rev-vdW-DF2 predicts that the reaction Ti(N(CH3)2)2Cl2* → Ti(N(CH3)2)2Cl* + Cl* on Si-terminated C54-TiSi2(111) precovered with 7.3 CH3 per nm² (in-plane cell area 1.36 nm²) (remark: the layer has a lower arrangement that the search missed; the surface itself rearranges; counts from the reactant's rearranged layer; the top may be too high, as its layer is in a higher form than the reactant's; may include a further rebuilding of the surface) has a d(Ti–Cl) at the transition state for the bond being cleaved of 3.49 angstrom, an imaginary frequency of the transition state (magnitude, rigid slab) of 28 1/cm, a net QTAIM charge on the adsorbate in the transition state of -0.19 e and a zero-point energy correction to the forward activation energy of 0.01 eV.